Calculated properties

crystal; symmetry; method; remark; result
CrGeTe4; Imma; r²SCAN+rVV10; -; "quadrupole coupling size (Ge) 9.22 MHz; highest NQR line (Ge) 1.46 MHz"
SrLaAuGe; F-43m; HSE; -; calculated band gap with spin-orbit coupling 0.00 eV
LiCrUS4; Imma; r²SCAN; -; "nearest neighbours (Li–S) 2.41 Å; nearest neighbours (Cr–S) 2.46 Å; nearest neighbours (U–S) 2.68 Å"
Sr3ErRhO6; R-3c; r²SCAN; -; "elastic constant (C11) 192 GPa; elastic constant (C12) 77.4 GPa; elastic constant (C13) 69.8 GPa; elastic constant (C33) 273 GPa; elastic constant (C44) 69.7 GPa; elastic constant (C14) 10.9 GPa"
SrRh4Ga6; P-6m2; r²SCAN; -; "mean Bader basin volume (Sr) 17.4 Å³; mean Bader basin volume (Rh) 19.7 Å³; mean Bader basin volume (Ga) 14.5 Å³"
MgRhIn4; Pmma; r²SCAN; -; volume 22 Å³/atom
RhZn3; I4/mmm; r²SCAN; -; "plasma frequency 4.95 eV; rms Fermi velocity 6.19 ×10⁵ m/s; resistivity times mean free path 13.4 ×10⁻¹⁶ Ω m²; lowest plasma frequency 4.33 eV; highest plasma frequency 5.24 eV; resistivity times mean free path along best axis 12.0 ×10⁻¹⁶ Ω m²"
SrLa4; I4/mmm; r²SCAN; metallic, and in good metals electrons carry most of the heat; "bulk over shear modulus 1.56; longitudinal sound speed 2.73 km/s; transverse sound speed 1.60 km/s; mean sound speed 1.78 km/s; Debye temperature 152 K; minimum lattice thermal conductivity 0.27 W/(m K)"
Cs2PtP2; Cmcm; r²SCAN+rVV10; -; "mean Bader charge (Cs) 0.74 e; mean Bader charge (Pt) -0.44 e; mean Bader charge (P) -0.52 e"
Na2MgMn2O6; C2/m; r²SCAN+U; -; "field gradient Vzz (Na) -1.41 ×10²¹ V/m²; field gradient's asymmetry (Na) 0.05; quadrupole coupling size (Na) 3.55 MHz; highest NQR line (Na) 1.78 MHz; field gradient Vzz (Mg) 1.12 ×10²¹ V/m²; field gradient's asymmetry (Mg) 0.64"
Sc2TiO5; Cmc2_1; r²SCAN; -; "elastic constant (C11) 288 GPa; elastic constant (C12) 143 GPa; elastic constant (C13) 110 GPa; elastic constant (C22) 292 GPa; elastic constant (C23) 96.0 GPa; elastic constant (C33) 282 GPa"
Mg2RhZn; Cmcm; r²SCAN; metallic, and in good metals electrons carry most of the heat; "bulk over shear modulus 2.10; longitudinal sound speed 5.01 km/s; transverse sound speed 2.70 km/s; mean sound speed 3.02 km/s; Debye temperature 352 K; minimum lattice thermal conductivity 0.89 W/(m K)"
La2NiRh; P2_1/m; r²SCAN; -; "absorption of a small sphere in water (400 to 700 nm) 14 μm²/μm³; absorption of a small sphere in water (700 to 1350 nm) 4.5 μm²/μm³"
V5Fe6Ni; Immm; r²SCAN; -; "magnetisation 0.53 T; spin polarisation at Fermi level -20 %"
MoNi9Si2; P4/mmm; r²SCAN; -; resistivity times mean free path along worst axis 39.7 ×10⁻¹⁶ Ω m²
Mn2GaGe; I4mm; r²SCAN; -; "nearest neighbours (Ga–Ge) 2.50 Å; nearest neighbours (Mn–Ga) 2.63 Å; nearest neighbours (Mn–Ge) 2.63 Å"